Calculated properties

Calculations on Mn2NiMoO6 (manganese nickel molybdenum oxide) [R3] with optB88-vdW (remark: doubtful) yield a density of states within about 0.2 eV of the Fermi level of 0.602 states/eV per atom, a spin polarisation near the Fermi level of 9.34 % and a largest spin moment on one atom of 3.370 μB.